Within RPBE, S on the Al sublattice at the Σ9 (221)[1-10] symmetric tilt GB of CsCl-ordered NiAl (Γ = 1/0.74 atoms/nm²) (remark: not checked against measurements) is found to have a lowest segregation energy, referenced to a substitutional site in bulk NiAl (negative values favour segregation) of -1.36 eV.